Simulation summary

Cd3 Te4 Zn1 (P-43m); DFT (PBE); calculated direct gap E_g,dir: 0.653 eV
Na2CO3 (P63/mmc); mBJ; calculated direct gap E_g,dir: 7.421 eV